Simulation summary

When an O atom (bonded to H and O, and to Al of the surface) of intact adsorbed H2O2 on bare NiAl(110) (coverage 1.08 per nm²) is calculated with RPBE ΔSCF on r2SCAN+rVV10 geometries (remark: its lab check passed, but had no case like this; at best metastable, as a reacted form is lower), the Fermi-referenced O 1s XPS binding energy calibrated to a single measured peak is 533.22 eV.
We ran GGA-PBEsol on wurtzite AlN alloyed with Sc at 16.7% of the cation sites ((0001) thin film under 0% biaxial strain, one quasirandom Al₄₀Sc₈N₄₈ supercell) (remark: the same calculation in r2SCAN+rVV10 missed its lab check) and found that its optical dielectric constant normal to the c-axis is 4.98 and its electronic dielectric constant along [0001] is 5.25.
When Ni diffusion via vacancies in cubic Ni (space group Fm3̄m) (path: a nearest-neighbour hop) is calculated with RPBE (remark: this method missed its lab check), the lowest eigenvalue of the saddle-point elastic dipole tensor relative to the orientation-averaged ground state (positive for lattice expansion) is -0.4 eV, the ΔP2 (ΔP1 ≤ ΔP2 ≤ ΔP3), principal values of the saddle-point elastic dipole minus the orientation-averaged ground-state dipole, positive = expansive is -0.4 eV and the max. principal value of the migration dipole tensor, transition state minus orientational average of the ground state (> 0 for expansion) is 7.3 eV.
When the reaction O-SiMe3* + NH2 → O-SiMe2(CH2)* + NH3 (hydrogen abstraction by a radical; following O-H* + SiMe3(NMe2) → O-SiMe3* + HNMe2; the grafted Si is bonded to one O of the surface) on α-cristobalite SiO2(101) with 4.9 single silanols per nm² (1.63 nm² cell) is calculated with r2SCAN+rVV10, the ZPE correction to the activation barrier, relative to the adsorbed state is -0.13 eV, the zero-point vibrational energy (ZPVE) correction to the TS energy, relative to the separated reactants is -0.02 eV, the zero-point correction to E_ads before reaction is 0.10 eV and the ΔZPE of reaction (separated reactants → separated products) is 0.05 eV.
We ran RPBE//rev-vdW-DF2 on SiHCl₃* → SiHCl₂* + Cl* on the Si-terminated CoSi₂(111) surface and found that its TS energy vs. gas-phase reactant is 1.54 eV.
We ran HSE06 on r2SCAN+rVV10 geometries on a 5-layer stack of MoS2 in AbA BcB CaC AcA BaB stacking (sites labeled bottom to top, uppercase for anions and lowercase for cations) (remark: not checked against measurements) and found that its calculated Eg is 1.46 eV.
When the surface step MoBr₄* + SiH₃* → MoBr₃* + SiH₃Br* on the silicon-terminated (112) face of tetragonal MoSi₂ is calculated with harmonic transition-state theory on optB88-vdW//rev-vdW-DF2 (remark: the same calculation in rev-vdW-DF2 missed its lab check on barriers; only an estimate, as no saddle converged), the log10 of the site-normalized forward rate constant in s⁻¹ at unit coverages, 200 °C is 6.2, the log10 of the site-normalized forward rate constant in s⁻¹ at unit coverages, 300 °C is 7.0, the log10 of the site-normalized forward rate constant in s⁻¹ at unit coverages, 400 °C is 7.6 and the lg(k_rev/s⁻¹) at 300 °C, site-normalised, unit coverages is 1.2.
We ran ωB97M-V/SMD//B3LYP-D4 with 12 explicit outer waters on the aqueous equilibrium [Sn(OH)5(H2O)]⁻ ⇌ [Sn(OH)6]²⁻ + H⁺ (remark: this method missed its lab check; the method's mean absolute error on like measurements is 1.6 log units) and found that its pKa (25 °C) is 8.8 and its standard molar Gibbs energy of reaction at 25 °C is 50.4 kJ/mol.
When an isolated Ca⁰–Te⁰ atom pair (lowest-lying state found, measured from the free-atom dissociation limit) is calculated with scalar-relativistic Hartree-Fock (remark: not checked against measurements), the interatomic potential energy U(r) at r = 0.6 Å is 1046.1 eV, the interatomic potential energy U(r) at r = 0.7 Å is 624.3 eV, the interatomic potential energy U(r) at r = 0.8 Å is 398.1 eV, the interatomic potential energy U(r) at r = 0.9 Å is 266.3 eV, the interatomic potential energy U(r) at r = 1 Å is 183.9 eV and the interatomic potential energy U(r) at r = 1.1 Å is 128.4 eV.
When single Sr atom on freestanding pristine monolayer 1H-MoS₂ is calculated with rev-vdW-DF2 on r2SCAN+rVV10 geometries (remark: not checked against measurements; assumes that the spin changes freely), the permeation barrier across the sheet, referenced to the landing site is 7.44 eV.
When the gas-phase reaction Sn(OtBu)2 → Sn(OtBu) + OtBu is calculated with r2SCAN-D4//PBE0-D3(BJ) (remark: not checked against measurements), the bond dissociation enthalpy, ΔH_298 is 331.1 kJ/mol.
We ran HSE06 on r2SCAN+rVV10 geometries on rock salt Al0.75Sc0.25N with O on 6.25% of the anion sites and compensating vacancies on 2.08% of the cation sites (stress-free, one quasi-random Al35Sc12N45O3 cell) (remark: the same calculation in r2SCAN+rVV10 missed its lab check) and found that its total energy difference with respect to the wurtzite phase is 162.9 meV per formula unit.
We ran r2SCAN + a Boltzmann size-effect model on LaCu2 (space group P6/mmm) ((0001) top surface, current along [11-20], single crystal with fully diffuse surfaces) (remark: not checked against measurements; its bulk resistivity comes from a calculation that missed its lab check) and found that its electrical resistivity as a 5 nm thin film at 295 K is 22.1 μΩ cm, its electrical resistivity as a 10 nm thin film at 295 K is 19.3 μΩ cm and its electrical resistivity as a 20 nm thin film at 295 K is 17.9 μΩ cm.
We ran HSE on interstitial Mn in C (space group Fd-3m) (remark: a lower state may be missing; less sure for a partly filled d or f shell; the host's gap may be too narrow; this method missed its lab check) and found that its (1+/0) defect level above the top of the valence band is 1.81 eV, its (1+/0) defect level below the bottom of the conduction band is 3.48 eV, its (0/1-) defect level above the top of the valence band is 3.40 eV and its (0/1-) defect level below the bottom of the conduction band is 1.90 eV.
We ran ωB97M-V/SMD//B3LYP-D4 on the aqueous oxidation of the Ge-Ge bond of GeF3-GeH3 (a cluster model of germanium) by peracetic acid (3 further explicit waters, etchant at 1 mol/L, multistep oxidation) (remark: this method missed its lab check) and found that its Gibbs free energy of association of the separated reactants into the reactant complex at 25 °C is 26.1 kJ/mol, its Gibbs energy change ΔG at 25 °C on going from the separate reactants to the first transition state (in which Ge–O forms, Ge–Ge breaks and H is transferred) is 32.9 kJ/mol, its Gibbs energy of the first intermediate relative to the separated reactants (with the bond broken and nothing in its place, 25 °C) is 10.0 kJ/mol, its G(INT2) − G(separated reactants) at 25 °C (bond cleaved, no new bond in its place) is 11.7 kJ/mol, its Gibbs energy of the third intermediate relative to the separated reactants (with the bond broken and nothing in its place, 25 °C) is 4.5 kJ/mol and its Gibbs energy of the fourth transition state relative to the separated reactants (Ge-O forms, Ge-O breaks, O-O breaks and H transfer, 25 °C) is 78.0 kJ/mol.
We ran ωB97M-V//r2SCAN+rVV10 on the reaction Hf(acac)2* + F* + Sn(acac)2(g) → Hf(acac)3* + SnF(acac)(g) at a top Hf atom (originally bonded to 6 F) on amorphous HfF₄ (A = 1.39 nm² per surface cell) (remark: not checked against measurements; a state may be metastable; crowded by its periodic images; includes a rearrangement of the surface; one site of one small amorphous model) and found that its reaction energy of ligand uptake is 0.10 eV.